Computed values

Rh5VNb4 (#123) by GGA-PBEsol => volume 15 Å³ per atom
AlTi4C2O (#187) by HSE => bulk modulus 187 GPa
Sr3BaSeTe3 (#38), -1% biaxial strain parallel to (010) by HSE => lattice constant a 4.667 Å, lattice constant b 13.45 Å, lattice constant c 9.351 Å, density 4.878 g/cm³, mean distance to the nearest neighbour 3.271 Å, shortest distance from Ba to its first shell of neighbours 3.286 Å
Cu2CaO3 (#59) by HISS => calculated band gap 0.0 eV